DFT results

crystal	case	method	remark	dopant–vacancy pair binding energy, adjacent Ru vacancy, positive if attractive [eV]
B_Ru substitutional defect in amorphous Ru₈₀P₂₀	averaged over the different sites	PBEsol on r2SCAN geometries	not checked against measurements; a learned potential made the glass; some hops differ from the host atom's; sites were chosen for an easy hop of the host's atom	0.02
Ta_Ru substitutional defect in amorphous Ru₅₀Ta₅₀	averaged over the different sites	PBEsol on r2SCAN geometries	not checked against measurements; a learned potential made the glass; only 1 site gave a value; sites were chosen for an easy hop of the host's atom	-0.02